Bi1 In1 Rb2 Te4 [I-42m, tetragonal] / hybrid DFT (HSE06) / calculated Eg 1.05 eV